First-principles data

PBE+D3(BJ) gives Mg4SO3 (Pm-3m) (remark: doubtful: the cell and its end members may not have kept one structure) a formation energy referenced to the Fm-3m phases of MgO and MgS of 327.9 meV atom⁻¹.